First-principles data

freestanding (100)-oriented ZrO2 thin film 6 cation layers thick, cut from the ferroelectric orthorhombic Pca2_1 phase, polar axis c, 1×2 cell, bare, doped with 1 N for O and 1 F for O per 51 Å² cell, dopants in the outermost cation layer by r2SCAN+rVV10 (remark: not checked against measurements) -> mean change on doping in the bond vectors of cation layer 1 (counted from the face near the dopants) 0.14 Å, mean change on doping in the bond vectors of cation layer 2 (counted from the face near the dopants) 0.08 Å, mean change on doping in the bond vectors of cation layer 3 (counted from the face near the dopants) 0.04 Å, mean change on doping in the bond vectors of cation layer 4 (counted from the face near the dopants) 0.02 Å, mean change on doping in the bond vectors of cation layer 5 (counted from the face near the dopants) 0.01 Å, mean change on doping in the bond vectors of cation layer 6 (counted from the face near the dopants) 0.01 Å
slab model of the monoclinic ZrO2 (-111) surface (P21/c, free-standing, 6 cation layers), 2 × 1 lateral supercell, no passivation, Al_Zr ×2 and V_O ×1 per 89 Å² cell, dopants in the outermost cation plane by r2SCAN+rVV10 (remark: not checked against measurements) -> mean change on doping in the bond vectors of cation layer 1 (counted from the face near the dopants) 0.44 Å, mean change on doping in the bond vectors of cation layer 2 (counted from the face near the dopants) 0.15 Å, mean change on doping in the bond vectors of cation layer 3 (counted from the face near the dopants) 0.06 Å, mean change on doping in the bond vectors of cation layer 4 (counted from the face near the dopants) 0.03 Å, mean change on doping in the bond vectors of cation layer 5 (counted from the face near the dopants) 0.01 Å, mean change on doping in the bond vectors of cation layer 6 (counted from the face near the dopants) 0.01 Å
freestanding (111)-oriented HfO2 thin film 6 cation layers thick, cut from the ferroelectric orthorhombic Pca2_1 phase, polar c axis, 1 OH⁻ and 1 H⁺ on the positive and negative faces respectively, doping 2 Al_Hf and 1 O vacancy per 45 Å², dopants in the slab center by r2SCAN+rVV10 (remark: not checked against measurements; the doped film is only metastable) -> mean change on doping in the bond vectors of cation layer 1 (counted from the polarization's positive face) 0.02 Å, mean change on doping in the bond vectors of cation layer 2 (counted from the polarization's positive face) 0.08 Å, mean change on doping in the bond vectors of cation layer 3 (counted from the polarization's positive face) 0.56 Å, mean change on doping in the bond vectors of cation layer 4 (counted from the polarization's positive face) 0.53 Å, mean change on doping in the bond vectors of cation layer 5 (counted from the polarization's positive face) 0.26 Å, mean change on doping in the bond vectors of cation layer 6 (counted from the polarization's positive face) 0.08 Å
a free-standing (110) film of 6 cation layers cut from rutile (P42/mnm) SnO2, 2×1 cell, bare, doped with 2 N for O and 1 O vacancy per 43 Å² cell, dopants in the second cation layer by r2SCAN+rVV10 (remark: not checked against measurements) -> mean change on doping in the bond vectors of cation layer 1 (counted from the face near the dopants) 0.23 Å, mean change on doping in the bond vectors of cation layer 2 (counted from the face near the dopants) 0.51 Å, mean change on doping in the bond vectors of cation layer 3 (counted from the face near the dopants) 0.05 Å, mean change on doping in the bond vectors of cation layer 4 (counted from the face near the dopants) 0.01 Å, mean change on doping in the bond vectors of cation layer 5 (counted from the face near the dopants) 0.01 Å, mean change on doping in the bond vectors of cation layer 6 (counted from the face near the dopants) 0.01 Å
free-standing (101) slab of tetragonal (P42/nmc) Hf0.5Zr0.5O2 with 6 cation layers, indexed on a 3.6 × 3.6 × 5.2 Å cell, Hf and Zr in alternate planes, 1×2 cell, bare, doped with 1 Si for Hf per 90 Å² cell, dopants in the second cation layer at the face with the lower vacuum level before doping by r2SCAN+rVV10 (remark: not checked against measurements) -> mean change on doping in the bond vectors of cation layer 1 (counted from the face with the higher vacuum level before doping) 0.03 Å, mean change on doping in the bond vectors of cation layer 2 (counted from the face with the higher vacuum level before doping) 0.03 Å, mean change on doping in the bond vectors of cation layer 3 (counted from the face with the higher vacuum level before doping) 0.05 Å, mean change on doping in the bond vectors of cation layer 4 (counted from the face with the higher vacuum level before doping) 0.13 Å, mean change on doping in the bond vectors of cation layer 5 (counted from the face with the higher vacuum level before doping) 0.24 Å, mean change on doping in the bond vectors of cation layer 6 (counted from the face with the higher vacuum level before doping) 0.29 Å
freestanding (010)-oriented ZrO2 thin film 6 cation layers thick, cut from the ferroelectric orthorhombic Pca2_1 phase, gadolinium substituted for zirconium in the outermost cation layer, 2 Gd and 1 oxygen vacancy per 54 Å² (2×1) cell, bare surfaces, polar axis along c by r2SCAN+rVV10 (remark: not checked against measurements) -> mean change on doping in the bond vectors of cation layer 1 (counted from the face near the dopants) 0.69 Å, mean change on doping in the bond vectors of cation layer 2 (counted from the face near the dopants) 0.29 Å, mean change on doping in the bond vectors of cation layer 3 (counted from the face near the dopants) 0.11 Å, mean change on doping in the bond vectors of cation layer 4 (counted from the face near the dopants) 0.03 Å, mean change on doping in the bond vectors of cation layer 5 (counted from the face near the dopants) 0.01 Å, mean change on doping in the bond vectors of cation layer 6 (counted from the face near the dopants) 0.01 Å
a free-standing (001) film of 6 cation layers cut from antipolar orthorhombic (Pbca) ZrO2, indexed on a 10.1 × 5.3 × 5.1 Å cell, bare, doped with 1 Ge for Zr per 53 Å² cell, dopants in the middle layers by r2SCAN+rVV10 (remark: not checked against measurements) -> mean change on doping in the bond vectors of cation layer 1 (counted from the surface, mean of both faces) 0.04 Å, mean change on doping in the bond vectors of cation layer 2 (counted from the surface, mean of both faces) 0.10 Å, mean change on doping in the bond vectors of cation layer 3 (counted from the surface, mean of both faces) 0.14 Å
(10-10)-cut slab of B4 (wurtzite, P63mc) ZnO with 6 cationic layers and vacuum on both sides, (2×1) slab cell, clean, 1 In-for-Zn and 1 N-for-O substitutions per 34 Å² surface unit cell, dopants at the slab centre by r2SCAN+rVV10 (remark: not checked against measurements) -> mean change on doping in the bond vectors of cation layer 1 (counted from the surface, mean of both faces) 0.01 Å, mean change on doping in the bond vectors of cation layer 2 (counted from the surface, mean of both faces) 0.02 Å, mean change on doping in the bond vectors of cation layer 3 (counted from the surface, mean of both faces) 0.09 Å
slab model of the monoclinic ZrO2 (-111) surface (P21/c, free-standing, 6 cation layers), 2×1 cell, bare, 2 La on Zr sites and 1 O vacancy per 89 Å² cell, dopants in the middle layers by r2SCAN+rVV10 (remark: not checked against measurements) -> mean change on doping in the bond vectors of cation layer 1 (counted from the surface, mean of both faces) 0.02 Å, mean change on doping in the bond vectors of cation layer 2 (counted from the surface, mean of both faces) 0.06 Å, mean change on doping in the bond vectors of cation layer 3 (counted from the surface, mean of both faces) 0.21 Å
a free-standing (111) film of 6 cation layers cut from cubic (fluorite, Fm-3m) CeO2, 1×2 cell, bare, doped with 1 Zr for Ce per 102 Å² cell, dopants in the second cation layer by r2SCAN+rVV10 (remark: not checked against measurements) -> mean change on doping in the bond vectors of cation layer 1 (counted from the face near the dopants) 0.03 Å, mean change on doping in the bond vectors of cation layer 2 (counted from the face near the dopants) 0.04 Å, mean change on doping in the bond vectors of cation layer 3 (counted from the face near the dopants) 0.02 Å, mean change on doping in the bond vectors of cation layer 4 (counted from the face near the dopants) 0.01 Å, mean change on doping in the bond vectors of cation layer 5 (counted from the face near the dopants) 0.00 Å, mean change on doping in the bond vectors of cation layer 6 (counted from the face near the dopants) 0.00 Å